Computed values

formula  space group  case  functional  result
Ba2CoZnO2S2  P3m1  -  LAK  maximum local spin moment 2.551 Bohr magnetons
CoNi2Cu3Al6  Pm  +1.5% biaxial strain in the (001) plane  PET-OMat-S (machine-learned potential)  E_strain 3.102 meV/atom; avg. in-plane stress (+ = tension) 2.676 GPa